DFT results

amorphous HfO₂ film surface with an areal OH density of 6.7/nm², reaction HfI4 → HfI4* (between the inhibitors) at a full inhibitor layer of (dimethylamino)trimethylsilane (bound by SiMe3(NMe2) + H* → SiC3H9* + C2H7N; 2.5 per nm²), less one molecule per cell,, surface cell area 1.19 nm², p = 10 Pa / transition-state theory on optB88-vdW//r²SCAN+rVV10 (remark: not checked against measurements; a higher saddle may lie on the way; a lower path may exist; from a constrained structure, not a true saddle; one patch of a glass that a learned potential made; the top may be a constrained point on the way into the layer; with estimated vibrations) / common logarithm of the net per-site reaction rate in s⁻¹ at 150 °C, competition from other reactions ignored 3.4 / common logarithm of the net per-site reaction rate in s⁻¹ at 250 °C, competition from other reactions ignored 3.1 / common logarithm of the net per-site reaction rate in s⁻¹ at 350 °C, competition from other reactions ignored 1.3